Calculated properties

At the r2SCAN level, Ba2MgIrO6 (Fm-3m, cubic) shows a theoretical density of 7.39 g/cm^3, an energy above the convex hull of competing phases of -65 meV/atom and a cohesion energy of 5.31 eV atom⁻¹.